Task: estimate the PBE result for the (11-20) surface of ScAlN2 (P3m1) (10.0 Å film).
Answer: average nearest-neighbor distance 1.914 angstrom, vertical distance between the film's topmost and bottommost nuclei 8.613 angstrom and separation of the closest pair of atoms 1.818 angstrom

Task: estimate the HSE06@PBE result for the Be3Zn3S4Se2 (010) surface (Cm) (t_film = 16.8 Å).
Answer: electron affinity (EA) 3.05 eV